First-principles data

formula, symmetry, system, functional, remark, theoretical band gap [eV]
SrRuNiO6, P312, "(11-20) surface, 7.5 Å film", HSE06, doubtful, 1.0